With binary-encounter-Bethe (BEB) theory on Hartree-Fock orbitals with an ωB97M-V threshold, we obtain for gaseous AsCl2(OtBu) (name: (tert-butoxy)dichloroarsine) (remark: not checked against measurements) a peak electron-impact TICS of 20.6 Å² and an incident electron energy at maximum ionization cross section of 76 eV.

Calculations on gaseous Zn(MeCp) (name: (methylcyclopentadienyl)zinc) with binary-encounter-Bethe (BEB) theory on Hartree-Fock orbitals with an ωB97M-V threshold (remark: not checked against measurements) yield a peak electron-impact TICS of 16.4 Å² and an incident electron energy at maximum ionization cross section of 73 eV.

Calculations on gaseous BF2(NH2) (name: aminodifluoroborane) with binary-encounter-Bethe (BEB) theory on Hartree-Fock orbitals with an ωB97M-V threshold (remark: not checked against measurements) yield a peak electron-impact TICS of 5.56 Å² and an incident electron energy at maximum ionization cross section of 105 eV.

Calculations on gaseous NHEt (name: ethylaminyl radical) with binary-encounter-Bethe (BEB) theory on Hartree-Fock orbitals with an ωB97M-V threshold (remark: its ionization threshold is unsure) yield a peak electron-impact TICS of 7.46 Å².

Calculations on gaseous BeO (name: beryllium monoxide) with binary-encounter-Bethe (BEB) theory on Hartree-Fock orbitals with an ωB97M-V threshold (remark: not checked against measurements) yield a peak electron-impact TICS of 4.33 Å² and an incident electron energy at maximum ionization cross section of 71 eV.

With binary-encounter-Bethe (BEB) theory on Hartree-Fock orbitals with an ωB97M-V threshold, we obtain for gaseous SiHCl2Br (name: bromodichlorosilane) (remark: not checked against measurements) a peak electron-impact TICS of 12.6 Å² and an incident electron energy at maximum ionization cross section of 68 eV.

Calculations on gaseous nHexNH2 (name: hexylamine) with binary-encounter-Bethe (BEB) theory on Hartree-Fock orbitals with an ωB97M-V threshold yield a peak electron-impact TICS of 18.4 Å².

Calculations on gaseous TiMeCl3 (name: trichloro(methyl)titanium) with binary-encounter-Bethe (BEB) theory on Hartree-Fock orbitals with an ωB97M-V threshold (remark: not checked against measurements; Hartree-Fock's electronic state may differ from DFT's) yield a peak electron-impact TICS of 15.1 Å² and an incident electron energy at maximum ionization cross section of 73 eV.

With binary-encounter-Bethe (BEB) theory on Hartree-Fock orbitals with an ωB97M-V threshold, we obtain for gaseous AlH2 (name: aluminium dihydride) (remark: not checked against measurements) a peak electron-impact TICS of 4.87 Å² and an incident electron energy at maximum ionization cross section of 48 eV.

With binary-encounter-Bethe (BEB) theory on Hartree-Fock orbitals with an ωB97M-V threshold, we obtain for gaseous ZnCl2(OH2) (name: aquadichlorozinc) (remark: not checked against measurements) a peak electron-impact TICS of 11.2 Å² and an incident electron energy at maximum ionization cross section of 76 eV.

Calculations on gaseous CuBr2 (name: copper dibromide) with binary-encounter-Bethe (BEB) theory on Hartree-Fock orbitals with an ωB97M-V threshold (remark: not checked against measurements; Hartree-Fock's electronic state may differ from DFT's) yield a peak electron-impact TICS of 11.0 Å² and an incident electron energy at maximum ionization cross section of 64 eV.

With binary-encounter-Bethe (BEB) theory on Hartree-Fock orbitals with an ωB97M-V threshold, we obtain for gaseous As(O)H2 (name: dihydridooxoarsenic) (remark: not checked against measurements; its ionization threshold is unsure) a peak electron-impact TICS of 5.44 Å² and an incident electron energy at maximum ionization cross section of 73 eV.